PBEsol ΔSCF on r2SCAN geometries gives Zr on Si's site next to interstitial Li in alpha-quartz SiO2 (P3221) (charge +1, atom: Li with 4 O at 1.97 to 1.99 Å and 1 Si at 2.59 Å, part of the defect) (remark: such values missed their lab check, which had only other elements) a Li 1s core-level shift with respect to the lithium interstitial in the +1 charge state of -0.27 eV.
HSE06 hybrid DFT gives a P dopant on a S site in zinc-blende ZnS (No. 216) (in its lowest form at each charge) (remark: not checked against measurements) a diagonal component of the isotropic elastic dipole tensor, P11 = P22 = P33 (charge state -1, EF at VBM, positive for lattice expansion) of 1.1 eV.
r2SCAN with half a core hole predicts that an O atom (neighbours Zn at 1.82 Å (which has 4 O), Zn at 1.89 Å (4 O), Zn at 1.91 Å (4 O); 2.63 Å from the defect) at an O vacancy (charge +2; the missing O was bonded to 1 Ga and 2 Zn; nearest metals Zn at 1.9 Å, Ga at 2.4 Å, Zn at 2.5 Å, Ga at 2.8 Å and Zn at 3.6 Å) in amorphous multicomponent oxide with In, Ga and Zn cations in a mole ratio of 1:3:6 (1 eV broadening, energy scale calibrated to ZnO's measured peak) (remark: such values missed their lab check; a learned potential made the glass) has a leading-edge position of the O K-edge XAS at σ_abs = 0.25 Mb of 531.02 eV, a centre of gravity of the oxygen K-edge X-ray absorption spectrum over 528–548 eV of 539.28 eV, an energy of the 1st of 3 peaks in the oxygen K-edge X-ray absorption spectrum of 534.2 eV, an O K-edge absorption peak energy (2nd of 3 peaks) of 536.4 eV and an O K-edge photoabsorption peak location (no. 3 of 3) of 542.9 eV.
r2SCAN molecular dynamics gives one impact of a neutral 15 eV Ar atom on monoclinic-phase HfO2(-111) without adsorbates (incident along the normal, aimed at a point 0.1 Å from the highest atom, which is O, on a line that passes 0.10 Å from O at the top and 1.82 Å from Hf 0.9 Å below the top, slab at 0 K, depths below the host's highest atom, negative above it) (remark: one trajectory, not a mean) a shortest projectile–atom distance in the 93.8 fs snapshot of 3.21 Å and a shortest projectile–atom distance in the 120.8 fs snapshot of 3.89 Å.